Calculated properties

Within HSE03, Sr2ZrTiO6 [I4/m] is found to have a calculated VBM–CBM gap of 3.9 eV.

orthorhombic TiNiGeSi [Pmn2₁, orthorhombic] was studied in LAK, where its calculated VBM–CBM gap equals 0.0 eV.